{"formula": "IGZO (InGaZnO4)", "sg": "P2/m", "case": "H–F complex (H_i–F_i), Ga and Zn ordered in rows, charge +1, spin 1/2, about C1 symmetry, nucleus: Zn with 4 O at 1.96 to 2.02 Å, 2.02 Å from the atom with the most spin", "xc": "PBEsol on HSE06 geometries", "remark": "a lower, rearranged state exists", "quadrupole coupling constant of ⁶⁷Zn [MHz]": 12.6, "atomic spin population (Voronoi partitioning) [electrons]": 0.012}
{"formula": "AlH3(N(CH3)3) adsorbed on the W (110) facet", "xc": "r²SCAN+rVV10//rev-vdW-DF2", "remark": "the same calculation in rev-vdW-DF2 missed its lab check on binding energies", "harmonic Gibbs free energy of adsorption at 10 Pa and 200 °C [eV]": -3.04, "harmonic Gibbs free energy of adsorption at 10 Pa and 300 °C [eV]": -2.77, "harmonic Gibbs free energy of adsorption at 10 Pa and 400 °C [eV]": -2.50}
{"formula": "amorphous oxide with a metal composition of In:Ga:Zn = 1:1:2", "case": "Zn atom (bonded to 4 O at 1.93 to 2.04 Å) (the higher in coupling of 2 such), quenched, defect-free, sample ID 4", "xc": "r2SCAN", "remark": "such values missed their lab check; a learned potential made the glass", "⁶⁷Zn NMR quadrupolar coupling parameter C_Q [MHz]": 14.3, "EFG asymmetry parameter η": 0.87}
{"formula": "gas-phase ion-pair formation e⁻ + SiMe2(OSiMe3)2 → (CH3)3SiOSi(CH3)OSi(CH3)3⁺ + CH3⁻ + e⁻", "case": "parent molecule: octamethyltrisiloxane", "xc": "B2GP-PLYP-D3(BJ)//ωB97X-D3(BJ)", "remark": "not checked against measurements", "thermodynamic energy threshold E_thr at 0 K [eV]": 9.49}
{"formula": "reaction CH3CH2CH2(a) → CH3CH2CH(a) + H(a) on PtSi(011), Si termination, b < a < c axis convention", "xc": "rev-vdW-DF2", "remark": "the barrier may be too low, as DFT didn't follow the whole path", "dTS(C-H), breaking bond [Å]": 1.87, "imaginary frequency of the transition state (magnitude, rigid slab) [cm^-1]": 580, "net charge on the adsorbate at the saddle point (Bader partitioning) [e]": -0.61, "zero-point energy contribution to the forward activation barrier [eV]": -0.15}
{"formula": "phosphosilicate glass (PSG) with P:Si = 1:8 (Si32P4O74 model)", "case": "reaction P-O + H2 → P-H + H-O of one molecule with one P-O bond, at one 1.58 Å bond picked for a low transition state, with the attacked P bonded to 4 O, and the leaving O to 1 P and 1 Si at an angle of 143° to the bond, at the transition state", "xc": "r²SCAN+rVV10", "remark": "the glass is a bond-switching model; the highest of 2 saddles; the H passes by way of another atom; a higher saddle may lie on the way", "imaginary-mode wavenumber with the rest of the host held rigid [cm^-1]": 1390, "leaving-group distance d(P–O_lg) at the attacked P [Å]": 1.57, "P–H attack distance (target atom to the attacking atom of the molecule) [Å]": 1.92, "distance d(H–H) between the molecule's attacking atom and the atom being transferred [Å]": 1.13, "O···H distance (leaving atom to transferred atom) [Å]": 2.64}
{"formula": "HfZrO4", "sg": "Pc", "case": "vacancy of Zr, net spin 1 μB at charge -3 and 0 μB at charge -4, in a metastable form at charge -4", "xc": "HSE06", "remark": "one charge is never the lowest (negative U); the host also self-traps holes; such energies were too low in their lab check", "vertical emission energy for radiative capture of a hole by the defect in charge state -4 [eV]": 0.45, "vertical optical transition energy for hole ionization at q = -3 [eV]": 3.53}
{"formula": "pristine (010) facet of Pnma NiSi (smallest lattice constant b)", "case": "surface Si atom (bonded to 4 Ni and Si, and to W of the adsorbate; 0.1 Å above the adsorbate-free surface's top heavy atom) beside reacted WCl6 (split into Cl4W (on Ni and Si) and 2 × Cl (on Si)), surface concentration Γ = 0.89 nm⁻²", "xc": "r²SCAN ΔSCF on r²SCAN+rVV10 geometries", "remark": "its lab check passed, but had no case like this; the thin slab distorts; the surface is metastable, as it has a lower form; other products may be lower", "binding energy Eb of the silicon 2p3/2 level with respect to the Fermi energy after calibration to one experimental line [eV]": 99.09, "XPS chemical shift of Si 2p3/2 from the substrate component [eV]": -0.48, "initial-state component of the Si 2p3/2 binding energy shift with respect to the substrate line [eV]": -0.42, "Si 2p3/2 XPS shift due to final-state effects, measured from the substrate's own peak [eV]": -0.06}
{"formula": "monoclinic hafnium dioxide", "case": "Pd incorporated on the Hf sublattice (Pd_Hf), μ_tot(q = +2) = 2 μB, μ_tot(q = +1) = 1 μB", "xc": "DD-r²SCAN", "mass-weighted lattice relaxation ΔQ between the +2 and +1 charge states [amu^½ Å]": 3.31, "largest shift in atomic position between the relaxed +2 and +1 charge states [Å]": 0.16}
{"formula": "adsorbed HfCl4 on bare Ru(10-10)", "case": "molecularly adsorbed at 1.09 per nm²", "xc": "r²SCAN+rVV10", "Q_Bader(adsorbate), net [e]": -0.34, "ΔΦ [eV]": 0.08}
{"formula": "gas-phase dissociation TiCl2(NMe2)2 → TiCl2(NMe2) + NMe2", "xc": "ωB97M-V//ωB97X-D3(BJ)", "remark": "not checked against measurements", "D_0 [eV]": 2.97}
{"formula": "clean CoSi2(111) surface with Si–Co–Si trilayer termination", "case": "C atom (in CO; bonded to O, and to Co of the surface) of reacted Mo(CO)6 (split into C5MoO5 (on Co and Si) and CO (on Co)), surface concentration Γ = 0.91 nm⁻²", "xc": "PBEsol ΔSCF on r²SCAN+rVV10 geometries", "remark": "its lab check passed, but had no case like this; other products may be lower", "binding energy Eb of the carbon 1s level with respect to the Fermi energy after calibration to one experimental line [eV]": 286.04}